electron-impact ion-pair formation from gas-phase GeH2(NH2) giving GeH(NH2)⁺ and H⁻ by r2SCAN-D4//ωB97X-D3(BJ) (remark: not checked against measurements) → thermochemical reaction threshold ΔE(0 K) 9.76 eV
gas-phase dissociative ionization e⁻ + ZnMe(GeH3) → ZnMe + GeH3⁺ + 2 e⁻ by PBE0-D3(BJ)//ωB97X-D3(BJ) (remark: not checked against measurements) → thermochemical reaction threshold ΔE(0 K) 10.86 eV
the gas-phase dissociative ionization e⁻ + ZrHF → ZrF + H⁺ + 2 e⁻ by ωB97M-V//ωB97X-D3(BJ) (remark: not checked against measurements; a ground state's spin is unsure) → thermochemical reaction threshold ΔE(0 K) 16.39 eV
reaction HNO3(g) + e⁻ → HONO⁺(g) + O(g) + 2e⁻, parent molecule: nitric acid by CCSD(T)//ωB97X-D3(BJ) → thermochemical reaction threshold ΔE(0 K) 13.93 eV
ionizing collision of an electron with a free BrCN molecule producing CN + Br⁺ + 2e, parent molecule: cyanogen bromide by PBE0-D3(BJ)//ωB97X-D3(BJ) → thermochemical reaction threshold ΔE(0 K) 15.72 eV
gas-phase ion-pair formation e⁻ + IrCp(C4H6) → IrCp⁻ + 1,3-C4H6⁺ + e⁻, ligand: butadiene by r2SCAN-D4//ωB97X-D3(BJ) (remark: not checked against measurements) → thermochemical reaction threshold ΔE(0 K) 12.12 eV
gas-phase electron-impact dissociative ionization (SiH3)2O + e⁻ → SiH3O⁺ (rearranged) + SiH3 + 2e⁻ by PBE0-D3(BJ)//ωB97X-D3(BJ) (remark: not checked against measurements) → thermochemical reaction threshold ΔE(0 K) 11.49 eV
gas-phase dissociative ionization e⁻ + TeCl(OiPr) → Te(OiPr) + Cl⁺ + 2 e⁻ by r2SCAN-D4//ωB97X-D3(BJ) (remark: not checked against measurements) → thermochemical reaction threshold ΔE(0 K) 15.78 eV